anatase-phase TiO$_2$(101) after fluorination, with 5.2 nm⁻² terminal F and 5.2 nm⁻² bridging F, etch step *TiF + *O + HF(g) + HF(g) → *TiF-F + *O-H + HF(g), where F is shared with Ti (HF splitting its H-F bond over TiF and O, with a second HF as the proton's relay), at a site with one Ti that starts bonded to O at 1.86, O at 1.93, O at 1.93, O at 1.96, O at 2.00 and F at 1.98 Å, 1.16 nm² cell
functional: RPBE//r2SCAN+rVV10
remark: not checked against measurements; an adsorbed atom ends beneath the surface
reaction energy from separated reactants to separated products at the most favorable site found: 1.13 eV